Computed values

Within HISS, a •In≡As2O dangling bond with an added H, near the Al<sub>2</sub>O<sub>3</sub>/InAs(001) interface with In termination (in InAs, 0.5 Å from the lower cation-terminated InAs(001)/Al<sub>2</sub>O<sub>3</sub> interface (no. 2)) (remark: one site in one model; shallow levels aren't counted; a lower structure may be missing) is found to have a stable charge across the gap of InAs of 0.00 e.